Calculated properties

r2SCAN+U run on Cu₃Co₄AuO₈ in No. 187, temperature: 300 finished: lattice thermal conductivity along the most conductive direction at 300 K (BTE, r2SCAN+U) = 88.98 W/m·K, average lattice thermal conductivity of the isotopically pure crystal at 300 K (BTE, r2SCAN+U) = 74.76 W/m·K, four-phonon scattering fraction for heat-carrying modes at 300 K from the Boltzmann transport equation with r2SCAN+U = 6.4 %, mean free path at which the normalized cumulative κph reaches 0.5 at 300 K in r²SCAN+U BTE calculations = 89.7 nm, lattice thermal conductivity along the a axis at 300 K from the Boltzmann transport equation with r2SCAN+U = 88.98 W/m·K, r2SCAN+U phonon thermal conductivity in the b direction at 300 K from the Boltzmann transport equation = 88.98 W/m·K
r2SCANh, of the electrons alone, at long wavelengths run on Pb₄La₄Ti₇O₂₄ in No. 143 finished: RI = 2.441, birefringence Δn = 0.129
r2SCAN run on ZnSc₈Ti₉N₁₈ in No. 160 finished: difference in %R between polarizations (λ = 633 nm) = 11 points, imaginary part of the interband dielectric function averaged over 800–2500 nm = 6.1, volume-normalized absorption cross-section of a small spherical particle in water, averaged over λ = 700–1350 nm = 22.9 μm² per μm³, volume-normalized absorption cross-section of a small spherical particle in water, averaged over λ = 400–700 nm = 15.5 μm² per μm³
r2SCAN run on Gd₃AsO₃ in No. 12, temperature: 300 finished: proportion of heat-carrying phonon scattering due to four-phonon interactions in an r2SCAN BTE calculation at 300 K = 10.2 %, phonon mean-free-path at a normalised accumulated thermal conductivity of 0.5 at 300 K (Peierls–Boltzmann equation, r²SCAN) = 14.0 nm
r2SCAN run on Au₅Sn₆ in No. 12 finished: net spin moment = 0.0 μB per atom
the Bethe-Salpeter equation (on r2SCAN's bands) run on LiSr₆CoTa₄O₁₈ in No. 147 finished: Bethe-Salpeter binding energy Eb of the first singlet exciton = 2.043 eV, singlet–triplet exchange splitting of the lowest exciton = 697.3 meV
r2SCAN run on Zr₂Nb₇Pb in No. 166 finished: Allen-Dynes logarithmic average frequency ωln calculated with the r2SCAN functional = 10.2 meV, r2SCAN London penetration depth λL in the clean limit = 90 nm, r2SCAN superconducting coherence length in the clean limit = 16 nm, spread of SC gap Δ(k) over the FS, r2SCAN = 19 %, λep⟨(ħω)²⟩ with the r²SCAN functional = 241 meV², depairing current density Jd of the defect-free crystal = 76 MA/cm²
r2SCAN run on ZrTa₂N in No. 129 finished: V/N = 15 Å^3/atom
r2SCAN run on Hf₃Ge in No. 86, (310) surface plane finished: vacuum work function = 3.6 eV
r2SCAN run on TlLa2NbW2O12 in C2/c finished: bulk modulus = 83 GPa
r2SCAN run on Zn₃BeS₄ in No. 160 finished: ρ_calc = 3.78 g/cc, E_hull (compound itself excluded from the hull) = 37 meV atom⁻¹, atomization energy per atom = 3.51 eV per atom
strained cells' levels (r2SCAN, without spin-orbit coupling) run on InSbTe in No. 62, temperature: 600, bands: hse06, carriers: electrons, doping: 19 finished: CBM deformation potential E_def = 4.9 eV